{"formula": "Ni3Si", "sg": "Pm-3m", "case": "O migration by the interstitial mechanism, at the highest saddle for diffusion in three dimensions, O next to 4 Ni and 2 Si", "xc": "r2SCAN", "lower vibrational energy ħω of O perpendicular to the migration path (host atoms fixed) [meV]": 47, "vibrational quantum of O for the higher of two modes orthogonal to the reaction coordinate (rigid host) [meV]": 47}